DFT results

RPA@r²SCAN run on rhombohedral SnLa2Cl2 (R-3m) finished: formation energy = -1.7 eV per atom
MS2 run on TaV2Nb2Si10 (I4/mmm) finished: density of states within about 0.4 eV of the Fermi level = 0.363 states/eV per atom
B3LYP run on BaHfAsPO8 (Cm) finished: computed smallest direct gap = 6.764 eV
rSCAN run on Pt2Ni3Al5 (P4/mmm) finished: density of states within about 0.2 eV of the Fermi level = 0.371 states/eV per atom